MACE-MPA-0 (machine-learned potential) gives Ag<sub>2</sub>PdY<sub>3</sub> in P4/mmm (remark: without LO-TO splitting) a highest phonon wavenumber at q = 0 (without LO–TO splitting) of 133 cm-1.
DFT-LDA gives CdRbCl<sub>3</sub> in Pm-3m (same cell size and shape as RbMnCl<sub>3</sub>) a calculated bandgap of 1.64 eV.
DFT-LDA gives CdHgSe2 in I-42d an average volume per atom of 27.4 Å³ per atom.
DFT (PBEsol) gives InAl6Sb7 in R3 a hole conductivity effective mass (directional harmonic mean) of 0.155 m0.
r2SCAN meta-GGA gives Ag6GeSO8 in I41/amd (+1.5% shear strain between [100] and [001]) a calculated bandgap of 0.00 eV.
DFT-LDA predicts that C<sub>4</sub>H<sub>8</sub>N<sub>2</sub>O<sub>2</sub>Se in P-1 (remark: doubtful) has a CBM effective mass of 3.46 m0.
DFT (PBEsol) gives MgPb3S2SeTe in I4mm (+0.8% uniaxial strain along [110]) a strong-absorption onset (α = 10 μm⁻¹) of 1.410 eV, a spectral reflectance at 589 nm of 49.38 %, an index of refraction at 589 nm of 4.825, an extinction coefficient k at 589 nm of 2.050, an index of refraction at 193 nm of 1.245 and an extinction coefficient k at 193 nm of 1.956.
HSE06 hybrid DFT gives Al3Sb2As in Cmcm (+2.4% uniaxial strain along [001]) an electronic density of states near the Fermi level (within about 0.4 eV) of 0.278 states/eV per atom.
r2SCAN meta-GGA gives Hg<sub>2</sub>CdS<sub>2</sub>Se in R3m (-2.25% (0001) biaxial strain) a (0001) out-of-plane strain of 2.094 %.
r2SCAN meta-GGA gives Pt2Cu3Au3 in P2/m (P2/m order with 67% unlike pairs) (remark: doubtful: two programs disagree under PBEsol) an index of refraction at 193 nm of 1.455.
r2SCAN meta-GGA gives AgAuZnSiS4 in I-4 (-1% biaxial strain in the (001) plane) a hole conductivity effective mass (directional harmonic mean) of 0.996 m0, a strain energy E<sub>s</sub> of 1.026 meV per atom and an average in-plane stress (tensile positive) of -0.762 GPa.
DD-RSH-CAM predicts that B3 BeS (+0.75% (111) biaxial strain) has a calculated direct gap E<sub>g</sub>,dir of 7.352 eV.
DFT-LDA gives Mn<sub>3</sub>CrW<sub>2</sub> in R-3m (remark: doubtful: it includes the strain energy of another functional's geometry) an enthalpy of formation of -0.08 eV/atom.
rev-vdW-DF2 gives SnAsSe in Pnna a calculated bandgap of 0.90 eV.
HSE06 hybrid DFT gives Al<sub>5</sub>InAs<sub>3</sub>P<sub>3</sub> in P3m1 (at a pressure of 6 GPa) a length of lattice vector a of 3.898 angstrom, a c lattice constant of 19.17 angstrom, a theoretical density of 3.735 g cm⁻³, an average nearest-neighbor distance of 2.361 angstrom, a shortest center-to-vertex distance in the P coordination polyhedron of 2.322 angstrom and a first-shell P bond distance (max.) of 2.362 angstrom.
optB86b-vdW gives GaZnPdPt in P4mm an electronic density of states near the Fermi level (within about 0.2 eV) of 0.286 states/eV per atom and a ⟨v<sub>F</sub>⟩ of 8.129 10⁵ m/s.